Computed values

When H6O2ICl (space group R3m) is calculated with r²SCAN+D3(BJ) (remark: without LO-TO splitting), the highest optical phonon frequency at Γ is 3023 cm-1.

When AlMn2Mo (space group Fm-3m) is calculated with r²SCAN+SOC (remark: doubtful), the N(E) within ~0.2 eV of E_F is 0.423 states/eV per atom, the maximum site-projected spin moment is 3.411 Bohr magnetons and the maximum on-site orbital magnetic moment (absolute value) is 0.008 Bohr magnetons.